Crystal; Space group; Method; Isotropic shear modulus μ (Hill approximation) [GPa]; E_VRH [GPa]; Maximum zone-centre phonon frequency ω_max of the modelled cell [1/cm]; Hill-averaged Poisson ratio; vL (polycrystal) [km/s]; Transverse acoustic velocity vT in polycrystalline form [km/s]
In3Pt5; Pbam; PET-OMat-S (machine-learned potential); 47.36; 129.3; 180.3; 0.366; 3.764; 1.732